DFT results

| Compound | System | Functional | Remark | Isotropic hyperfine parameter a for ¹¹B [MHz] | Axial part b of the boron-11 hyperfine tensor (where A∥ = a + 2b) [MHz] |
|---|---|---|---|---|---|
| hexagonal boron nitride | Al on the B site complexed with Al on the B site, at the measured lattice, charge +1, spin 1/2, about C2 symmetry, nucleus: B with 3 N at 1.41 to 1.43 Å, 1.41 Å from the atom with the most spin | DFT-HSE06 | in a test radical the isotropic part was over 25% off the all-electron value | -23.7 | 3.34 |